Li2CaAs2 (space group P-3m1, #164), on the lattice of CaCu2As2
functional: hybrid DFT (HSE06)
density of states within about 0.2 eV of the Fermi energy: 0.571 states/eV per atom

AlTe (space group P63/mmc)
functional: DFT (LDA)
density of states within about 0.2 eV of the Fermi energy: 0.294 states/eV per atom
Fermi velocity averaged over the Fermi surface: 8.665 10⁵ m/s
energy relative to the R3m phase: 100.2 meV per atom

VNbS3Te (space group P3m1, #156)
functional: rVV10
density of states within about 0.2 eV of the Fermi energy: 0.600 states/eV per atom
near-EF spin polarization: 9.44 %
Voigt–Reuss–Hill shear modulus: 21.76 GPa
E_Hill: 56.92 GPa
single-crystal elastic constant C11: 146.2 GPa
single-crystal elastic constant C12: 49.54 GPa

Ti2Cr (space group Cmcm), -1.5% biaxial strain in the (001) plane, other dimensions held
functional: optB86b-vdW
density of states within about 0.2 eV of the Fermi energy: 1.338 states/eV per atom